Computed values

Formula & Symmetry & Method & Result & measured \\
\hline
HgBeSe2 & I-42d, No. 122 & r2SCAN+rVV10 & density 6.92 g/cm³; energy above competing phases 31 meV/atom; cohesive energy 3.08 eV/atom & - \\
CsRh4Zn2As2 & P4/mmm & r2SCAN+rVV10 & density 8.04 g/cm³; energy above competing phases 80 meV/atom; cohesive energy 4.24 eV/atom; states at Fermi level 0.34 per eV per atom & - \\
LiSc12(NH)(NH2)5F30 & P1, No. 1 & r2SCAN meta-GGA & density 2.75 g/cm³; energy above competing phases 26 meV/atom; cohesive energy 5.26 eV/atom & - \\
YCo & Pm-3m, No. 221 & r2SCAN meta-GGA & density 6.30 g/cm³; energy above competing phases 26 meV/atom; cohesive energy 4.51 eV/atom; states at Fermi level 0.42 per eV per atom & - \\
ScV2C2 & R-3m, No. 166 & r2SCAN meta-GGA & density 4.92 g/cm³; energy above competing phases 93 meV/atom; cohesive energy 6.26 eV/atom; states at Fermi level 0.43 per eV per atom & - \\
NaGaOS & Cmcm, No. 63 & r2SCAN+rVV10 & density 3.56 g/cm³; cohesive energy 4.08 eV/atom & - \\
CsSc3Ir11Sb2 & P4/mmm, No. 123 & r2SCAN meta-GGA & density 13.66 g/cm³; energy above competing phases 62 meV/atom; cohesive energy 6.20 eV/atom; states at Fermi level 0.86 per eV per atom & - \\
stannite Cu2CdSiTe4 & I-42m, No. 121 & r2SCAN+rVV10 & density 5.86 g/cm³; energy above competing phases 8 meV/atom; cohesive energy 3.26 eV/atom & density 5.86 g/cm³ (stannite, 300 K, X-ray) \\